Relaxed structures from a DFT study of W on Pt's site at the 1/2⟨110⟩ 60° dislocation in Pt (Fm-3m)

They can include metastable forms and reference structures, such as a clean host or a free molecule. Learned potentials proposed many of the starting structures, and made any amorphous part.

The defect in the dipole's cell (Pt629W), relaxed in PBEsol with the first 420 atoms held:
630
Lattice="42.2779 0 -0.6929 1.1936 27.1104 0.6847 0 0 8.3149" pbc="T T T"
Pt 19.886 1.14 -0.294
Pt 26.504 3.087 -0.287
Pt 40.86 10.074 -0.264
Pt 42.398 12.442 -0.335
Pt 14.929 1.365 -0.198
Pt 28.166 5.28 -0.194
Pt 23.306 5.441 -0.23
Pt 25.012 7.633 -0.173
Pt 39.349 7.726 -0.17
Pt 31.406 2.979 -0.138
Pt 41.211 3.319 -0.053
Pt 33.006 5.25 -0.098
Pt 37.839 5.403 -0.083
Pt 29.799 7.508 -0.136
Pt 34.577 7.553 -0.115
Pt 39.685 1.034 0.012
Pt 36.293 3.096 -0.031
Pt 6.497 8.136 0.16
Pt 19.104 19.406 0.208
Pt 3.283 10.302 0.276
Pt 1.832 7.935 0.397
Pt 19.376 26.111 0.375
Pt 3.902 3.552 0.641
Pt 0.425 5.613 0.55
Pt 2.385 1.282 0.67
Pt 5.384 5.79 0.67
Pt 7.409 1.505 0.841
Pt 42.799 23.824 0.782
Pt 22.359 1.022 1.047
Pt 17.409 1.259 1.143
Pt 24.053 3.176 1.091
Pt 40.049 12.33 1.115
Pt 41.607 14.702 1.062
Pt 12.444 1.446 1.191
Pt 28.954 3.017 1.151
Pt 19.124 3.394 1.151
Pt 9.064 3.68 1.159
Pt 30.59 5.237 1.244
Pt 25.738 5.352 1.16
Pt 20.866 5.542 1.173
Pt 15.929 5.752 1.247
Pt 27.405 7.556 1.227
Pt 22.625 7.728 1.214
Pt 41.734 7.829 1.162
Pt 38.498 9.97 1.181
Pt 33.849 3.011 1.324
Pt 14.135 3.605 1.255
Pt 35.419 5.313 1.308
Pt 40.266 5.507 1.277
Pt 10.762 5.854 1.346
Pt 32.19 7.507 1.269
Pt 36.963 7.631 1.253
Pt 17.899 7.949 1.26
Pt 13.284 8.148 1.343
Pt 19.616 10.17 1.302
Pt 37.2 0.908 1.405
Pt 42.171 1.156 1.377
Pt 38.747 3.204 1.353
Pt 8.763 8.133 1.436
Pt 14.958 10.408 1.369
Pt 21.236 12.392 1.36
Pt 16.558 12.638 1.411
Pt 2.049 26.11 1.411
Pt 7.009 26.345 1.436
Pt 10.299 10.499 1.458
Pt 11.866 12.784 1.473
Pt 18.149 14.861 1.467
Pt 13.451 15.044 1.499
Pt 8.742 15.061 1.545
Pt 15.062 17.283 1.539
Pt 10.327 17.362 1.539
Pt 7.154 19.589 1.536
Pt 3.893 21.74 1.505
Pt 8.726 21.892 1.52
Pt 5.439 24.047 1.453
Pt 5.625 10.413 1.583
Pt 7.17 12.741 1.56
Pt 4.032 14.919 1.631
Pt 5.595 17.263 1.58
Pt 2.381 19.417 1.591
Pt 16.719 19.502 1.596
Pt 11.931 19.631 1.558
Pt 13.566 21.857 1.617
Pt 10.327 24.161 1.561
Pt 4.186 8.041 1.68
Pt 0.937 10.184 1.742
Pt 2.468 12.557 1.679
Pt 0.869 17.07 1.684
Pt 18.426 21.693 1.653
Pt 20.14 23.853 1.695
Pt 15.229 24.049 1.711
Pt 21.849 25.993 1.715
Pt 11.971 26.372 1.709
Pt 16.908 26.219 1.792
Pt 2.878 5.714 1.933
Pt 1.406 3.435 2.005
Pt 4.893 1.414 2.082
Pt 41.839 25.987 2.124
Pt 6.46 3.672 2.175
Pt 42.273 19.314 2.337
Pt 42.398 12.442 2.437
Pt 19.886 1.14 2.478
Pt 9.943 1.492 2.474
Pt 26.504 3.087 2.484
Pt 21.594 3.28 2.498
Pt 23.306 5.441 2.541
Pt 40.859 10.074 2.507
Pt 14.929 1.365 2.573
Pt 31.406 2.979 2.634
Pt 16.637 3.508 2.587
Pt 28.166 5.28 2.577
Pt 18.411 5.65 2.59
Pt 8.079 5.824 2.644
Pt 29.799 7.508 2.636
Pt 25.012 7.633 2.599
Pt 39.349 7.726 2.602
Pt 20.252 7.835 2.617
Pt 36.293 3.096 2.741
Pt 41.211 3.319 2.719
Pt 11.615 3.668 2.662
Pt 33.006 5.25 2.674
Pt 37.839 5.403 2.688
Pt 13.394 5.828 2.683
Pt 34.577 7.553 2.657
Pt 15.576 8.061 2.684
Pt 21.955 10.049 2.667
Pt 17.285 10.295 2.717
Pt 39.685 1.034 2.783
Pt 11.017 8.177 2.773
Pt 12.629 10.482 2.798
Pt 18.898 12.518 2.77
Pt 14.214 12.732 2.826
Pt 2.986 23.939 2.84
Pt 4.534 26.236 2.789
Pt 6.497 8.136 2.932
Pt 7.97 10.47 2.898
Pt 9.519 12.784 2.899
Pt 15.803 14.967 2.87
Pt 11.096 15.078 2.904
Pt 17.423 17.193 2.923
Pt 7.96 17.331 2.938
Pt 12.695 17.344 2.923
Pt 4.767 19.512 2.939
Pt 9.541 19.634 2.925
Pt 1.466 21.637 2.916
Pt 6.312 21.83 2.886
Pt 11.142 21.902 2.95
Pt 7.883 24.131 2.87
Pt 9.486 26.403 2.935
Pt 3.283 10.302 3.048
Pt 4.817 12.664 3.001
Pt 6.387 15.004 2.968
Pt 3.231 17.173 3.01
Pt 19.104 19.406 2.98
Pt 14.325 19.58 2.967
Pt 15.994 21.783 3.035
Pt 12.779 24.121 3.044
Pt 1.679 14.814 3.077
Pt 17.681 23.958 3.103
Pt 19.376 26.111 3.147
Pt 1.832 7.935 3.169
Pt 14.443 26.308 3.173
Pt 0.425 5.613 3.322
Pt 2.385 1.282 3.441
Pt 3.902 3.552 3.412
Pt 5.385 5.79 3.442
Pt 7.409 1.505 3.613
Pt 42.799 23.824 3.553
Pt 22.359 1.022 3.818
Pt 41.607 14.702 3.833
Pt 17.409 1.259 3.915
Pt 28.954 3.017 3.923
Pt 24.053 3.176 3.863
Pt 19.124 3.394 3.923
Pt 9.064 3.68 3.931
Pt 25.738 5.352 3.931
Pt 20.866 5.543 3.944
Pt 41.734 7.829 3.933
Pt 40.049 12.33 3.886
Pt 12.444 1.446 3.963
Pt 14.135 3.605 4.027
Pt 30.59 5.237 4.016
Pt 40.266 5.507 4.048
Pt 15.929 5.752 4.018
Pt 32.19 7.507 4.04
Pt 27.405 7.556 3.998
Pt 36.963 7.631 4.025
Pt 22.625 7.728 3.986
Pt 17.9 7.949 4.032
Pt 38.498 9.97 3.953
Pt 42.171 1.156 4.149
Pt 33.849 3.011 4.096
Pt 38.747 3.204 4.125
Pt 35.419 5.313 4.079
Pt 10.763 5.854 4.118
Pt 13.284 8.148 4.114
Pt 19.616 10.17 4.074
Pt 14.958 10.408 4.14
Pt 21.236 12.392 4.132
Pt 37.2 0.908 4.177
Pt 8.763 8.133 4.208
Pt 10.299 10.499 4.23
Pt 16.558 12.638 4.183
Pt 11.866 12.784 4.245
Pt 18.149 14.861 4.239
Pt 5.439 24.047 4.225
Pt 2.049 26.11 4.182
Pt 7.009 26.345 4.208
Pt 7.17 12.741 4.331
Pt 13.451 15.044 4.271
Pt 8.742 15.061 4.316
Pt 15.062 17.283 4.311
Pt 10.327 17.362 4.311
Pt 7.153 19.589 4.308
Pt 11.931 19.631 4.33
Pt 3.893 21.74 4.277
Pt 8.726 21.892 4.292
Pt 10.327 24.161 4.332
Pt 5.625 10.413 4.355
Pt 2.468 12.557 4.45
Pt 4.032 14.919 4.403
Pt 5.595 17.263 4.352
Pt 2.381 19.417 4.362
Pt 16.719 19.502 4.367
Pt 18.426 21.693 4.425
Pt 13.566 21.857 4.389
Pt 4.186 8.041 4.452
Pt 0.937 10.184 4.514
Pt 0.869 17.07 4.456
Pt 20.14 23.853 4.467
Pt 15.229 24.049 4.482
Pt 21.849 25.992 4.487
Pt 11.971 26.372 4.48
Pt 16.908 26.219 4.564
Pt 2.878 5.714 4.705
Pt 1.406 3.435 4.777
Pt 4.894 1.414 4.854
Pt 6.46 3.672 4.947
Pt 41.839 25.987 4.895
Pt 42.273 19.314 5.109
Pt 19.886 1.14 5.25
Pt 9.943 1.492 5.246
Pt 42.398 12.442 5.208
Pt 14.929 1.365 5.345
Pt 26.504 3.087 5.256
Pt 21.594 3.28 5.27
Pt 28.166 5.28 5.349
Pt 23.306 5.441 5.313
Pt 40.859 10.074 5.279
Pt 31.406 2.979 5.406
Pt 16.638 3.508 5.359
Pt 11.615 3.668 5.433
Pt 33.006 5.25 5.445
Pt 18.412 5.65 5.362
Pt 8.079 5.824 5.416
Pt 29.799 7.508 5.408
Pt 25.012 7.633 5.37
Pt 34.577 7.553 5.428
Pt 39.349 7.726 5.373
Pt 20.252 7.835 5.389
Pt 21.955 10.049 5.439
Pt 36.293 3.096 5.513
Pt 41.211 3.319 5.491
Pt 37.839 5.403 5.46
Pt 13.394 5.828 5.455
Pt 15.576 8.061 5.456
Pt 11.017 8.177 5.545
Pt 17.285 10.295 5.489
Pt 18.898 12.518 5.542
Pt 39.685 1.034 5.555
Pt 12.629 10.482 5.569
Pt 14.214 12.732 5.597
Pt 15.803 14.967 5.641
Pt 2.986 23.939 5.612
Pt 7.883 24.131 5.642
Pt 4.534 26.236 5.56
Pt 6.497 8.136 5.703
Pt 7.97 10.47 5.67
Pt 9.519 12.784 5.67
Pt 6.387 15.004 5.739
Pt 11.096 15.078 5.675
Pt 17.423 17.193 5.695
Pt 7.96 17.331 5.71
Pt 12.695 17.344 5.695
Pt 4.767 19.512 5.711
Pt 9.541 19.634 5.697
Pt 14.325 19.58 5.739
Pt 1.465 21.637 5.688
Pt 6.312 21.83 5.658
Pt 11.142 21.902 5.722
Pt 9.486 26.403 5.706
Pt 3.283 10.302 5.819
Pt 4.817 12.664 5.772
Pt 1.679 14.814 5.848
Pt 3.231 17.173 5.782
Pt 19.104 19.406 5.751
Pt 15.994 21.783 5.807
Pt 12.779 24.121 5.815
Pt 1.832 7.935 5.94
Pt 17.68 23.958 5.875
Pt 19.376 26.111 5.919
Pt 14.443 26.308 5.944
Pt 0.425 5.613 6.093
Pt 2.385 1.282 6.213
Pt 3.902 3.552 6.184
Pt 5.385 5.79 6.213
Pt 42.799 23.824 6.325
Pt 7.409 1.505 6.384
Pt 22.359 1.022 6.59
Pt 24.053 3.176 6.634
Pt 41.607 14.702 6.605
Pt 17.409 1.259 6.687
Pt 12.444 1.446 6.735
Pt 28.954 3.017 6.695
Pt 19.124 3.394 6.695
Pt 9.064 3.68 6.702
Pt 25.738 5.352 6.703
Pt 20.866 5.543 6.716
Pt 41.734 7.829 6.705
Pt 38.498 9.97 6.725
Pt 40.049 12.33 6.658
Pt 14.135 3.605 6.798
Pt 30.59 5.237 6.788
Pt 40.266 5.507 6.82
Pt 15.929 5.752 6.79
Pt 32.19 7.507 6.812
Pt 27.405 7.556 6.77
Pt 36.963 7.631 6.797
Pt 22.625 7.728 6.758
Pt 17.9 7.949 6.803
Pt 19.616 10.17 6.846
Pt 37.2 0.908 6.948
Pt 42.171 1.156 6.921
Pt 33.849 3.011 6.867
Pt 38.747 3.204 6.897
Pt 35.419 5.313 6.851
Pt 10.762 5.854 6.889
Pt 13.284 8.148 6.886
Pt 14.958 10.408 6.912
Pt 21.236 12.392 6.904
Pt 8.763 8.133 6.98
Pt 10.299 10.499 7.002
Pt 16.558 12.638 6.954
Pt 11.866 12.784 7.017
Pt 18.149 14.861 7.011
Pt 13.451 15.044 7.042
Pt 3.893 21.74 7.048
Pt 5.439 24.047 6.996
Pt 2.049 26.11 6.954
Pt 7.009 26.345 6.979
Pt 5.625 10.413 7.126
Pt 7.17 12.741 7.103
Pt 8.742 15.061 7.088
Pt 5.595 17.263 7.123
Pt 15.062 17.283 7.083
Pt 10.327 17.362 7.083
Pt 2.381 19.417 7.134
Pt 16.719 19.502 7.139
Pt 7.153 19.589 7.08
Pt 11.931 19.631 7.101
Pt 8.726 21.892 7.063
Pt 10.327 24.161 7.104
Pt 4.186 8.041 7.224
Pt 2.468 12.557 7.222
Pt 4.032 14.919 7.174
Pt 0.869 17.07 7.227
Pt 18.426 21.693 7.196
Pt 13.566 21.857 7.16
Pt 20.14 23.853 7.239
Pt 0.937 10.184 7.286
Pt 15.229 24.049 7.254
Pt 21.849 25.992 7.259
Pt 16.908 26.219 7.336
Pt 11.971 26.372 7.252
Pt 1.406 3.435 7.549
Pt 2.878 5.714 7.477
Pt 4.893 1.414 7.625
Pt 6.46 3.672 7.718
Pt 41.839 25.987 7.667
Pt 42.273 19.314 7.88
Pt 9.943 1.492 8.018
Pt 21.594 3.28 8.042
Pt 16.637 3.508 8.131
Pt 18.411 5.65 8.134
Pt 11.615 3.668 8.205
Pt 8.079 5.824 8.187
Pt 13.393 5.828 8.227
Pt 20.252 7.835 8.16
Pt 15.576 8.061 8.227
Pt 21.955 10.049 8.211
Pt 11.017 8.177 8.317
Pt 17.285 10.295 8.261
Pt 12.629 10.482 8.341
Pt 18.898 12.518 8.314
Pt 4.533 26.236 8.332
Pt 7.97 10.47 8.442
Pt 14.214 12.732 8.369
Pt 9.519 12.784 8.442
Pt 15.803 14.967 8.413
Pt 11.096 15.078 8.447
Pt 6.312 21.83 8.429
Pt 2.986 23.939 8.384
Pt 7.883 24.131 8.414
Pt 4.817 12.664 8.544
Pt 6.387 15.004 8.511
Pt 17.423 17.193 8.467
Pt 7.96 17.331 8.482
Pt 12.695 17.344 8.467
Pt 4.767 19.512 8.483
Pt 9.541 19.634 8.468
Pt 14.325 19.58 8.511
Pt 1.465 21.637 8.46
Pt 11.142 21.902 8.493
Pt 9.485 26.403 8.478
Pt 1.679 14.814 8.62
Pt 3.231 17.173 8.554
Pt 15.994 21.783 8.578
Pt 17.68 23.958 8.647
Pt 12.779 24.121 8.587
Pt 14.443 26.308 8.716
Pt 24.828 0.914 -0.366
Pt 29.764 0.764 -0.278
Pt 39.258 14.588 -0.259
Pt 36.134 9.88 -0.16
Pt 37.695 12.226 -0.211
Pt 31.402 9.783 -0.12
Pt 26.669 9.85 -0.118
Pt 28.278 12.102 -0.081
Pt 32.984 12.086 -0.125
Pt 29.862 14.382 -0.055
Pt 34.556 14.402 -0.138
Pt 31.429 16.697 -0.054
Pt 34.726 0.802 -0.015
Pt 23.577 12.268 -0.046
Pt 25.169 14.49 0.007
Pt 32.925 19.024 -0.037
Pt 20.49 14.739 0.059
Pt 26.763 16.726 0.052
Pt 22.106 16.961 0.117
Pt 28.433 18.994 0.059
Pt 23.815 19.184 0.163
Pt 25.823 21.381 0.172
Pt 20.869 21.594 0.249
Pt 27.618 23.527 0.165
Pt 29.301 25.684 0.245
Pt 32.679 23.455 0.277
Pt 22.617 23.74 0.269
Pt 24.33 25.874 0.277
Pt 34.329 25.646 0.585
Pt 36.341 21.346 0.75
Pt 37.827 23.591 0.776
Pt 39.347 25.862 0.751
Pt 41.307 21.532 0.868
Pt 27.292 0.826 1.03
Pt 39.899 19.209 1.013
Pt 38.446 16.842 1.141
Pt 35.34 12.135 1.224
Pt 36.908 14.479 1.192
Pt 32.243 0.737 1.261
Pt 29.035 9.797 1.269
Pt 33.769 9.806 1.251
Pt 24.306 9.939 1.27
Pt 30.632 12.068 1.286
Pt 25.926 12.164 1.321
Pt 32.207 14.354 1.295
Pt 33.753 16.669 1.292
Pt 35.226 18.998 1.262
Pt 27.512 14.401 1.365
Pt 22.829 14.611 1.42
Pt 29.084 16.648 1.404
Pt 30.687 18.94 1.379
Pt 24.433 16.834 1.474
Pt 19.769 17.08 1.525
Pt 26.122 19.068 1.52
Pt 28.34 21.3 1.503
Pt 30.121 23.448 1.54
Pt 21.463 19.297 1.575
Pt 33.661 21.306 1.581
Pt 23.318 21.485 1.603
Pt 25.103 23.622 1.602
Pt 26.81 25.766 1.624
Pt 31.784 25.638 1.731
Pt 35.264 23.469 2.019
Pt 36.833 25.729 2.107
Pt 40.324 23.71 2.184
Pt 38.854 21.432 2.251
Pt 24.827 0.913 2.406
Pt 40.791 16.959 2.447
Pt 29.76 0.763 2.494
Pt 39.259 14.587 2.512
Pt 37.557 19.099 2.496
Pt 36.134 9.878 2.612
Pt 32.989 12.06 2.648
Pt 37.695 12.224 2.561
Pt 34.552 14.394 2.633
Pt 36.1 16.728 2.607
Pt 31.401 9.776 2.653
Pt 26.668 9.851 2.654
Pt 28.279 12.093 2.693
Pt 23.578 12.269 2.725
Pt 29.863 14.352 2.72
Pt 31.421 16.637 2.737
Pt 34.72 0.797 2.756
Pt 25.166 14.491 2.78
Pt 20.489 14.737 2.831
Pt 26.755 16.723 2.825
Pt 28.431 18.981 2.841
Pt 32.93 18.997 2.761
Pt 30.973 21.249 2.827
Pt 22.104 16.956 2.89
Pt 23.789 19.18 2.935
Pt 25.79 21.377 2.946
Pt 27.602 23.524 2.937
Pt 20.863 21.592 3.022
Pt 22.612 23.738 3.042
Pt 29.289 25.689 3.02
Pt 24.328 25.871 3.049
Pt 32.654 23.442 3.052
Pt 34.312 25.634 3.353
Pt 36.359 21.345 3.52
Pt 37.829 23.593 3.546
Pt 39.345 25.864 3.521
Pt 41.307 21.532 3.638
Pt 27.291 0.825 3.804
Pt 39.899 19.208 3.788
Pt 38.444 16.841 3.912
Pt 32.244 0.738 4.031
Pt 29.035 9.796 4.042
Pt 33.769 9.806 4.029
Pt 24.306 9.939 4.042
Pt 35.34 12.136 3.997
Pt 36.907 14.479 3.961
Pt 35.224 19 4.016
Pt 30.632 12.066 4.06
Pt 25.926 12.164 4.094
Pt 27.513 14.402 4.138
Pt 32.207 14.356 4.066
Pt 33.751 16.675 4.069
Pt 22.829 14.612 4.193
Pt 29.085 16.651 4.161
Pt 24.434 16.835 4.249
Pt 30.674 18.95 4.222
Pt 19.769 17.081 4.297
Pt 26.124 19.067 4.271
Pt 28.346 21.302 4.274
Pt 33.712 21.311 4.341
Pt 30.119 23.44 4.32
Pt 21.465 19.3 4.352
Pt 23.322 21.486 4.379
Pt 25.104 23.621 4.377
Pt 26.809 25.765 4.397
Pt 31.785 25.637 4.502
Pt 35.284 23.481 4.788
Pt 36.842 25.734 4.877
Pt 38.858 21.429 5.024
Pt 40.327 23.71 4.955
Pt 24.828 0.914 5.178
Pt 40.791 16.959 5.219
Pt 29.764 0.763 5.265
Pt 37.696 12.226 5.333
Pt 39.258 14.587 5.284
Pt 37.541 19.103 5.267
Pt 31.402 9.782 5.426
Pt 26.669 9.851 5.425
Pt 36.134 9.88 5.385
Pt 32.984 12.086 5.42
Pt 34.555 14.403 5.402
Pt 36.105 16.734 5.374
Pt 34.727 0.803 5.527
Pt 28.278 12.101 5.466
Pt 23.576 12.268 5.496
Pt 29.862 14.378 5.495
Pt 31.422 16.69 5.531
Pt 25.17 14.491 5.553
Pt 20.49 14.739 5.603
Pt 26.766 16.727 5.597
Pt 28.432 19.002 5.632
Pt 32.919 19.025 5.558
Pt 31.095 21.219 5.605
Pt 22.107 16.962 5.662
Pt 23.817 19.186 5.706
Pt 25.832 21.381 5.722
Pt 27.619 23.527 5.711
Pt 20.87 21.595 5.795
Pt 32.692 23.459 5.818
Pt 22.618 23.741 5.814
Pt 29.301 25.682 5.79
Pt 24.331 25.874 5.821
Pt 34.334 25.649 6.124
Pt 36.363 21.352 6.293
Pt 37.839 23.596 6.317
Pt 39.352 25.864 6.293
Pt 41.307 21.531 6.411
Pt 27.295 0.827 6.574
Pt 39.896 19.209 6.559
Pt 36.908 14.482 6.734
Pt 38.445 16.845 6.684
Pt 32.25 0.742 6.804
Pt 29.035 9.799 6.813
Pt 33.767 9.814 6.797
Pt 24.304 9.935 6.813
Pt 30.631 12.077 6.832
Pt 35.339 12.141 6.768
Pt 32.206 14.38 6.839
Pt 33.776 16.675 6.834
Pt 35.224 19.008 6.791
Pt 25.919 12.154 6.865
Pt 27.513 14.406 6.909
Pt 29.107 16.719 6.944
Pt 22.829 14.613 6.964
Pt 24.436 16.836 7.018
W 30.663 18.938 6.952
Pt 28.42 21.327 7.047
Pt 19.77 17.082 7.068
Pt 26.13 19.07 7.054
Pt 21.471 19.301 7.12
Pt 33.711 21.331 7.123
Pt 23.337 21.487 7.147
Pt 30.166 23.46 7.088
Pt 25.114 23.626 7.147
Pt 26.817 25.769 7.168
Pt 31.805 25.646 7.274
Pt 35.29 23.486 7.562
Pt 40.327 23.709 7.728
Pt 36.847 25.735 7.651
Pt 38.854 21.429 7.798
Pt 40.792 16.959 7.99
Pt 37.538 19.104 8.042
Pt 36.106 16.733 8.152
Pt 31.035 21.215 8.346
